Compound  Case  Method  Remark  Result
amorphous SiO2 with 4.1 OH per nm²  reaction [C6H5O]* + Ru(tmm)(CO)3 → [C6H5O]Ru(tmm)(CO)2* + CO (Ru(tmm)(CO)3 = tricarbonyl(trimethylenemethane)ruthenium) at a full inhibitor layer of phenol (bound by phenol + OH* → C6H5O* + H2O; 4.1 per nm²), less one molecule per cell,, 1.45 nm² cell  ωB97M-V//r2SCAN+rVV10  not checked against measurements; from a constrained structure, not a true saddle; one patch of a glass that a learned potential made; the slab has a lower form  saddle-point energy relative to the isolated reactants 1.56 eV; activation barrier from the adsorbed state 2.27 eV
a-MoO3 surface (4.1 OH nm⁻²) representing the native oxide of molybdenum  reaction MoCl5 → MoCl4* + Cl* at a full inhibitor layer of (dimethylamino)trimethylsilane (bound by SiMe3(NMe2) + H* → SiC3H9* + C2H7N; 2.7 per nm²), less one molecule per cell,, 1.46 nm² slab cell, gas phase at 10 Pa  transition-state theory on rev-vdW-DF2//r2SCAN+rVV10  not checked against measurements; a structure isn't fully relaxed; a surface atom is drawn up, over an unknown barrier; from a constrained structure, not a true saddle; one patch of a glass that a learned potential made; with estimated vibrations  log10 of the rate constant from the adsorbed state in s⁻¹ at 400 °C 4.4